With PBEsol on r2SCAN+rVV10 geometries, we obtain for an M-phase (P21/c) Hf₀.₅Zr₀.₅O₂ (111) film with 6 layers of metal ions and vacuum on both sides (Hf and Zr in alternate planes, bare, doped with 1 Ti for Hf per 49 Å² cell, dopants in the outermost cation layer) (remark: the same calculation in r2SCAN+rVV10 missed its lab check) a Ti segregation energy relative to the film centre (negative if favourable) of -0.388 eV per Ti.
With optB88-vdW//rev-vdW-DF2, we obtain for the reaction Al(N(CH3)2)2(dmap)* → Al(N(CH3)2)(dmap)* + N(CH3)2* on Al/Cu-terminated η2-CuAl(001) (axes b < c < a) (dmap: 1-dimethylamino-2-propoxide) (remark: this method puts whole depositions too far uphill) a reaction energy at infinite separation of the adsorbed species of 0.05 eV.
With HSE06-D3(BJ)//r2SCAN+rVV10, we obtain for the reaction O-H* + Al(OMe)3 → O-Al(OMe)2* + MeOH (first ligand exchange) on α-cristobalite SiO₂(101) with a single-silanol density of 4.9 nm⁻² (1.63 nm² cell) a computed electronic gap of the thin slab model with its surface states prior to the reaction step of 7.75 eV, a highest occupied level of the slab relative to the vacuum level before the reaction of -9.19 eV, an energy of the slab's lowest unoccupied state relative to the vacuum level before reaction of -1.44 eV, a computed E_gap (thin slab, incl. surface states, TS) of 6.32 eV, a computed energy gap of the reacted thin slab including surface states once any gaseous product has left of 6.45 eV and a slab HOMO energy vs. vacuum after reaction (any gas-phase product removed) of -7.80 eV.
Calculations on interstitial C near the polar-face SiO₂/4H-SiC interfaces, model 3 (5.4 Å into the 4H-SiC from interface 2, the C face, (000-1), of 4H-SiC against SiO2, bonded to 1 C + 2 Si at charge +2, bonded to 4 Si at charge -2) with HSE06 (remark: one site in one model) yield a net spin moment of the cell at charge -1 of 1 Bohr magnetons, a shortest bond length of the C atom, to C, charge state -1 of 1.406 Å, an intrinsic atomic orbital charge, C atom, q = -1 of -0.68 e and a largest atomic Hirshfeld spin population, on C, charge state -1 of 0.41 Bohr magnetons.